| crystal | theory | remark | result |
|---|---|---|---|
| CuGaS2(101) on a CuAlS2(101) substrate, lattice match 3 | r²SCAN+rVV10 with dielectric-dependent hybrid r²SCAN band edges | this method missed its lab check | VBM of CuGaS2 relative to CuAlS2 0.41 eV; CBM of CuGaS2 relative to CuAlS2 -0.74 eV |
| Ta(111) contact to α-In2Se3 monolayer (tetrahedral In down) | r²SCAN+rVV10 with HSE06 band edges | the sheet didn't stay whole; this method failed a lab check: a barrier's change between two contacts, against spectra | electron barrier height -0.111 eV; hole barrier height 1.649 eV |
| SrGeO3/Sr0.5Pb0.5GeO3 on Sr0.5Pb0.5GeO3(001) | a dielectric-dependent hybrid + spin-orbit coupling | this method failed a lab check: barrier for electrons | CBM of Sr0.5Pb0.5GeO3 relative to SrGeO3 -0.340 eV |
| MgF2(100) with an AgMg(110) overlayer | r²SCAN+rVV10 with HSE06 band edges | - | electron barrier height 1.95 eV |